We ran RPBE//rev-vdW-DF2 on the surface reaction CH₂NH_ads → CH₂N_ads + H_ads on NiSi(010) terminated by both Ni and Si atoms (axis convention b < a < c) (remark: not checked against measurements) and found that its ΔE_rxn (species adsorbed separately) is 0.57 eV.
When the gas-phase reaction Zr(N(CH3)2)4 → Zr(N(CH3)2)3(CH3N) + CH3 is calculated with a collision-limit estimate on PBE0-D3(BJ) with Lindemann falloff (remark: not checked against measurements), the log₁₀ k_ub (s⁻¹), upper bound at T = 300 °C and p(N₂) = 100 Pa is -11.4.
We ran r2SCAN+rVV10 on the reaction O-SiMe3* + Hf(NEtMe)4 → O-Hf(NEtMe)3* + SiMe3(NEtMe) (inhibitor's displacement; following O-H* + SiMe3(NMe2) → O-SiMe3* + HNMe2; the grafted Si is bonded to one O of the surface) on α-cristobalite SiO2(101) with 4.9 single silanols per nm² (1.63 nm² cell) (remark: other bonds change too) and found that its zero-point vibrational energy (ZPVE) correction to the reaction energy between separated reactants and separated products is 0.02 eV.
When substitutional Cl on the Si site 0.5 Å below the Si/Ti-terminated C54-TiSi₂(131) surface (a < b < c setting, Cl relaxes off-site) is calculated with RPBE on rescaled rev-vdW-DF2 geometries (remark: the same calculation in rev-vdW-DF2 missed its lab check on pure metals; metastable, as the impurity lies lower away from the site), the incorporation energy of Cl in place of Si (Cl supplied by gaseous HCl minus ½ H₂, displaced atom going to crystalline Si) is 0.65 eV and the segregation energy ΔE_seg referenced to a like site 4.6 Å beneath the surface (negative values favour this site) is -1.64 eV.
We ran DFT-HSE06 on interstitial Nb (Nbᵢ) in diamond cubic silicon (total magnetic moment 3 μB for q = +2 and 2 μB for q = +1) and found that its total mass-weighted distortion ΔQ (+2/+1) is 0.90 amu^½ Å and its maximum atomic displacement between charge states +2 and +1 is 0.05 Å.
When a Si vacancy near the interface of SiO2 on Si0.75Ge0.25(110) strained to Si (4.5 Å into the Si0.75Ge0.25 from interface 2, at a site bonded to 1 Ge + 3 Si) is calculated with HISS (remark: one site in one model; a nearby site is lower; a lower state of another sort isn't counted; the same calculation in HSE06 missed its lab check), the trap energy E_T − E_V for the -1/-2 transition, with respect to the Si₀.₇₅Ge₀.₂₅ valence band is 1.16 eV.
We ran transition-state theory on r2SCAN+rVV10 on the reaction HfCp(NMe2)3 → Hf(C5H5)(NMe2)2* + NMe2* (HfCp(NMe2)3 = (cyclopentadienyl)tris(dimethylamido)hafnium) at a full inhibitor layer of methanethiol (bound by MeSH → CH3S* + ½ H2; 8.1 per nm²), less one molecule per cell, on clean (110) facet of W (in-plane cell area 1.48 nm², pressure of the gas 10 Pa) (remark: not checked against measurements; from a constrained structure, not a true saddle; the final products' energy is unknown; the reference layer relaxed to a lower form; with estimated vibrations) and found that its log10(net TOF / s⁻¹) at 150 °C, without competing reactions is -58.9, its log10(net TOF / s⁻¹) at 250 °C, without competing reactions is -49.0 and its log10(net TOF / s⁻¹) at 350 °C, without competing reactions is -42.3.
We ran ωB97M-V/SMD//B3LYP-D4 with 12 explicit outer waters on the aqueous equilibrium [CrO2(OH)2] ⇌ [CrO3(OH)]⁻ + H⁺ (remark: this method missed its lab check; the method's mean absolute error on like measurements is 1.6 log units; a species often fell apart among outer waters) and found that its pKa (25 °C) is -2.1 and its standard reaction Gibbs energy at 25 °C is -12.2 kJ/mol.
We ran DFT (LDA) on lanthanum-doped HfO₂, monoclinic P21/c polymorph, 12.5% cation-site substitution, 3.12% of O sites vacant as compensation (relaxed lattice parameters and positions (zero stress), one Hf₂₈La₄O₆₂ SQS, no configurational averaging) and found that its direction-averaged clamped-strain static permittivity is 18.4, its lowest principal static dielectric constant at constant strain is 15.9, its intermediate principal static κ at fixed strain is 18.9 and its highest principal component of the static clamped-strain permittivity is 20.5.
We ran rev-vdW-DF2 on a parallel bilayer of H-MoTe2 in AbA BcB stacking (at +2% biaxial strain, sites lettered from the bottom, anions in capitals) (remark: not checked against measurements) and found that its theoretical VBM–CBM gap is 0.69 eV.
We ran r2SCAN+rVV10 on rock-salt MgO with 4 Be for Mg in 16 formula units (one quasi-random cell, (111) film at -2% biaxial strain, space group P1, pseudocubic axes a ≤ b ≤ c) (remark: not checked against measurements; for one orientation of the dopants; includes local shifts around the defects) and found that its polar displacement parallel to a averaged over magnesium sites is 0.030 Å, its average b-axis polar displacement of magnesium atoms is 0.041 Å, its mean polar displacement Δ_Mg along c is 0.017 Å and its ionic dipole moment per unit volume from formal charges is 37.3 μC/cm².
When an O atom (neighbours Ga at 1.85 Å (which has 4 O), Ga at 1.87 Å (4 O), Ga at 1.88 Å (3 O); 3.3 Å from the defect) at an O vacancy holding one H (charge 0; as H on metal; the missing O was bonded to 3 Ga; nearest metals Ga at 1.7 Å, Ga at 1.7 Å, Ga at 2.0 Å, Ga at 3.3 Å and Zn at 3.4 Å) in non-crystalline Ga-Zn oxide of metal composition Ga:Zn = 2:1 is calculated with DFT-r2SCAN (remark: a learned potential made the glass; this form is never the stable one in HSE06), the s-projected atomic spin population (PAW sphere) is 0.005 electrons and the p-orbital spin population in the atom's PAW sphere is 0.025 electrons.
When the reaction Ir(C2H4)2(Cp)* → Ir(cyclo[CCHCHCHCH])(C2H4)2* + H* on Ir(211) precovered with 5.5 H per nm² (lateral cell area: 1.82 nm²) is calculated with rev-vdW-DF2 (remark: this method missed its lab check on clean surfaces' barriers), the energy barrier for the surface reaction from the adsorbed initial state is 0.95 eV and the transition-state energy referenced to the vapour-phase reactant is -1.78 eV.
When the 19 non-hydroxyl O atoms (those within 4 Å of the defect) at an O vacancy holding two H (charge +2; as one H on metal and a hydroxyl; the missing O was bonded to 1 Ga and 3 Zn; nearest metals Zn at 1.8 Å, Zn at 1.9 Å, Zn at 2.7 Å, Ga at 3.1 Å and In at 3.4 Å) in amorphous InGaZnO₄ (a-InGaZnO₄) is calculated with DFT-r2SCAN (remark: not checked against measurements; a learned potential made the glass; without the cell's charged background, about 0.2 eV higher per unit of positive charge), the average initial-state O 1s core-level binding energy shift relative to the same atoms in the defect-free structure is 0.12 eV.
We ran DFT-r2SCAN on C36 TiCr2 (P63/mmc) (r2SCAN structure) and found that its a-axis ρ₀λ figure of merit in the constant-mean-free-path approximation is 15.7 ×10⁻¹⁶ Ω m², its ρλ along the c axis at constant λ is 17.0 ×10⁻¹⁶ Ω m² and its ρ_0λ from the directionally averaged conductivity in the constant-mean-free-path approximation is 16.1 ×10⁻¹⁶ Ω m².
When the SiH₂(OH)–OSiH₃ + OH⁻ reaction in water (Si–O cleavage, cluster model of HSQ) (3 additional explicit H₂O, etchant at 1 mol L⁻¹, associative reaction path) is calculated with r2SCAN-D4/SMD//B3LYP-D4 (remark: this method missed its lab check), the free energy of the pre-reaction complex with respect to the isolated reactants at 25 °C is -18.0 kJ/mol, the free energy of TS1 with respect to the isolated reactants at 25 °C (Si–O formation with 2 H transfers) is 25.9 kJ/mol, the ΔG_IM relative to the sum of the isolated reactants (adduct intermediate, T = 25 °C) is 5.1 kJ/mol, the G(TS2) − G(separated reactants) for the Si–O bond-breaking step at 25 °C is 14.4 kJ/mol and the G(product complex) − G(separated reactants) at 25 °C is -23.8 kJ/mol.
We ran binary-encounter-Bethe (BEB) theory on Hartree-Fock orbitals with an ωB97M-V threshold on gaseous TaMe (name: methyltantalum) (remark: not checked against measurements; Hartree-Fock's electronic state may differ from DFT's) and found that its k_ion (Maxwellian electrons, k_BT = 2 eV) is 1.3e-15 m³/s, its k_ion (Maxwellian electrons, k_BT = 3 eV) is 6.2e-15 m³/s, its k_ion (Maxwellian electrons, k_BT = 5 eV) is 2.6e-14 m³/s and its k_ion (Maxwellian electrons, k_BT = 10 eV) is 9.3e-14 m³/s.
When an H atom (neighbours Zn at 1.70 Å (which has 4 O), In at 2.30 Å (4 O); nearest O at 2.31 and 2.46 Å) at interstitial H (charge 0; as H on metal; nearest metals Zn at 1.7 Å, In at 2.3 Å, Zn at 2.5 Å, Ga at 2.6 Å and Ga at 3.2 Å) in amorphous In-Ga-Zn oxide (In:Ga:Zn = 1:3:6) is calculated with HSE06 on r2SCAN geometries (remark: a learned potential made the glass; the structure isn't a minimum in HSE06; this form is never the stable one in HSE06), the A_iso(¹H) is 898 MHz, the principal value of A(¹H) with the smallest magnitude is 896 MHz, the middle eigenvalue of the ¹H hyperfine matrix (ordered by magnitude) is 897 MHz and the ¹H A-tensor principal value (largest by absolute value) is 899 MHz.
When a primary knock-on oxygen atom in Al₂O₃ (alumina) (corundum structure, PKA coordinated by 4 Al, 190-atom supercell at 0 K, recoil direction [-0.23 1 -0.77 0.51], 55° from the direction to a bonded neighbor, impact parameter 0.7 Å with the O atom 2.6 Å ahead, single trajectory, PKA energy 39.1 eV) is calculated with RPBE on r2SCAN geometries (remark: not checked against measurements), the stored energy of the relaxed damage is 10.94 eV.
When the band of the rock of CH3 bonded to Si (mixed with the antisymmetric Si-C stretch of CH3 bonded to Si; the 3rd highest in wavenumber of 3 such; 3 modes per cell) at the reacting site after the step O-H* + SiMe3Cl → O-SiMe3* + HCl on hydroxylated monoclinic HfO2(-111), with 2.3 terminal OH and 2.3 bridging OH per nm² (1.3 nm² cell) is calculated with DFT-PBEsol (remark: not checked against measurements; the product may have lower forms), the I_IR per cell (E ⊥ surface) is 0.1 km/mol.
When the reaction RhCl(PF3)2* + AlH3* → Rh(PF3)2* + AlH3Cl* on Rh(111) is calculated with optB88-vdW//rev-vdW-DF2 (remark: the same calculation in rev-vdW-DF2 missed its lab check), the reaction barrier referenced to the separately adsorbed reactants is 0.35 eV.
When a Ga dangling bond (two As and one O neighbours) near the interface of Al₂O₃ on Ga-terminated GaAs(001) (interface 1 (cation-terminated upper (001) face of GaAs under Al₂O₃), 0.7 Å into GaAs) is calculated with DFT-HSE06 (remark: one site in one model; a metastable level; this method failed its lab check on Si and SiC), the thermodynamic transition level ε(0/-1) relative to the valence band maximum of amorphous Al₂O₃ is 3.88 eV and the conduction band minimum of amorphous Al₂O₃ minus the (0/-1) charge transition level is 1.56 eV.
We ran rev-vdW-DF2 on AlClI₃ adsorbed on the Al/Ni termination of NiAl(110) (remark: this method missed its lab check; an adsorbate has partly split) and found that its formation energy (reference phases: Al(s), HCl(g), HI(g), H₂(g)) is -6.29 eV.
We ran scalar-relativistic r2SCAN on an isolated pair of neutral Ge and Bi atoms (lowest electronic state found, spin-unrestricted) and found that its excess of α over β electrons at an interatomic distance of 0.35 Å is 1, its excess of α over β electrons at an interatomic distance of 0.4 Å is 3, its excess of α over β electrons at an interatomic distance of 0.45 Å is 3, its excess of α over β electrons at an interatomic distance of 0.5 Å is 3, its excess of α over β electrons at an interatomic distance of 0.6 Å is 3 and its excess of α over β electrons at an interatomic distance of 0.7 Å is 1.